r2SCAN run on ZrNi3Zn9 [No. 12] finished: incompressibility = 129 GPa
time-dependent r2SCAN run on olivine-type Mn2SiS4 finished: position of the main maximum of −Im(1/ε) in TD-DFT = 19.8 eV
r2SCAN run on LuNiO3 [Pnma], (101) surface finished: γ_surf = 1.8 J m-2
PBEsol run on V2AlN [No. 194] finished: net magnetic moment μ = 0.0 μB per atom